- NiCoSi in Pnma, (001) face, t_film = 10.5 Å: hybrid DFT (HSE06) work function φ 4.69 eV
- Ta2Se in P4/nmm, sheet, 3 layers: rVV10 work function φ 3.82 eV
- CoMn₂ in I4₁/amd, (001) face, t_film = 5.2 Å: hybrid DFT (HSE06) (remark: not the ground state; doubtful) work function φ 3.70 eV
- Pt₂CoFe₂Mn in P4mm, (110) face, t_film = 5.6 Å: rMS-RPBEl work function φ 4.62 eV
- HfWSi2C4 in P3m1, (11-20) surface, 6.4 Å film: DFT (PBEsol) work function φ 4.08 eV
- Ru₂YbSi₂, slab model of the (100) surface, ca. 8 Å thick, outermost ruthenium exchanged for iron: DFT (PBEsol) work function φ 4.17 eV
- Ag₈Pd in I4/mmm, (100) face, t_film = 8.6 Å: r2SCAN+SOC work function φ 4.12 eV
- AgZr₅ in P4/mmm, (101) face, t_film = 12.2 Å: v2-sregTM work function φ 3.49 eV
- AlZnBa₂ in R3m, (11-20) face, t_film = 8.9 Å: DFT-LDA work function φ 2.81 eV
- Zr2TiTe6, sheet: DFT (PBEsol) work function φ 4.90 eV
- HfZrZn4, (100) film, about 8 Å thick ({11-20} on the underlying hexagonal axes), with Cd for the outermost Zn: hybrid DFT (HSE06) work function φ 4.66 eV
- NiPtGe₂ in P2₁/m, (010) face, t_film = 5.4 Å: DFT (r2SCAN) work function φ 4.74 eV
- TaTi in P4/nmm, (100) face, t_film = 4.9 Å: r2SCAN+SOC work function φ 3.54 eV
- SnCd₄Se₅ in I4/mmm, (001) face, t_film = 14.2 Å: DFT (r2SCAN) (remark: doubtful) work function φ 4.35 eV
- Ir4Ni5 in I4/mmm, (110) surface, 11.0 Å film: r2SCAN+rVV10 work function φ 5.32 eV
- VW2CN2 in P-6m2, (11-20) surface, 5.7 Å film: DFT (PBEsol) work function φ 4.61 eV
- Nb₂Hf₂CN₃ in P2/m, (110) face, t_film = 10.7 Å: DFT (r2SCAN) work function φ 3.74 eV
- Sn2Si5C in Cm, (010) surface, 9.6 Å film: DFT (PBEsol) work function φ 4.74 eV
- BiAgMg in F-43m, (110) face, t_film = 11.7 Å: DFT-LDA work function φ 4.33 eV
- Sn₃RhCa₃ in C2/m, (001) face, t_film = 14.2 Å: DFT (PBEsol) work function φ 3.67 eV
- Pt₂BaAs₂ in I4/mmm, (100) face, t_film = 4.5 Å: vdW-DF3-opt2 work function φ 3.81 eV
- Au₂Ni, slab model of the (001) surface, ca. 13 Å thick, outermost gold exchanged for copper: DFT (r2SCAN) (remark: doubtful) work function φ 4.47 eV
- MgSc5Se6 in C2/m, (010) surface, 11.5 Å film: DFT (r2SCAN) work function φ 3.04 eV
- MoWGe₄, slab model of the (110) surface, ca. 9 Å thick: optB88-vdW work function φ 4.47 eV
- Sr5Si4 in C2/m, (010) surface, 7.2 Å film: HISS work function φ 3.21 eV
- NiTiHf₂ in P4/mmm, (110) face, t_film = 11.0 Å: DFT (PBEsol) work function φ 3.92 eV
- In₂Te in Cmcm, (100) face, t_film = 6.5 Å: hybrid DFT (HSE06) work function φ 4.27 eV
- LaZn3Si in I4mm, (100) surface, 6.2 Å film: DFT (PBEsol) work function φ 3.64 eV
- Cu₂Ir₃ in R-3m, (10-11) face, t_film = 9.2 Å: r2SCAN+SOC work function φ 5.08 eV
- Rh₄MgSe₈ in F-43m, (001) face, t_film = 5.2 Å: DFT (PBEsol) work function φ 4.91 eV
- Mo₈W₂Ta in C2/m, (001) face, t_film = 17.8 Å: DFT (r2SCAN) work function φ 4.00 eV
- TaPd6Cu5, (010) film, about 12 Å thick ({110} on the underlying tetragonal axes), with Ni for the outermost Cu: DFT (PBEsol) work function φ 4.98 eV